First-principles data

Mg2MoO4(311) (Fd-3m) by r2SCAN (remark: may be polar) → surface energy 1.35 J/m2
Cd4GeTeS5 (Cc) by r2SCAN → volume 25.7 Å³/atom
VW3 (Fm-3m) by r2SCAN → density 16.44 g/cm³, energy above competing phases -2 meV/atom, cohesive energy 7.24 eV/atom, states at Fermi level 0.39 per eV per atom
chalcopyrite-type BeSiP2, temperature: 300 by r2SCAN → lattice thermal conductivity along c at 300 K by the Boltzmann equation in r2SCAN 131.80 W/(m K)
Ca2AlVO6 (P21/c) by r2SCAN+U → computed least direct gap 1.99 eV
GeIrTe(100) (P213) by r2SCAN+rVV10 → surface energy 0.86 J/m2
Ca2FeOsO6 (Pca21) by r2SCAN+U with independent particles and r2SCAN+U's gap, where absorption reaches 1 per μm (remark: by direct transitions alone, 0.04 eV above the indirect gap) → photon energy at which absorption reaches 1 per μm 1.31 eV
InAl4Bi2Sb3 (C2) by HSE06+D3 → energy of formation -0.07 eV/atom